Calculated properties

Rb$_{2}$CdGeSe$_{4}$ [I-42m], cell parameters taken from K$_{2}$CdGeSe$_{4}$
functional: HSE
theoretical E$_{g}$: 2.67 eV

ZrAuCu [P-6m2]
functional: GGA-PBEsol
bulk modulus B: 151 GPa